Calculated properties

We ran DFT-r2SCAN on HfNiGa (P-62m) and found that its shear modulus is 92 GPa and its E-modulus is 233 GPa.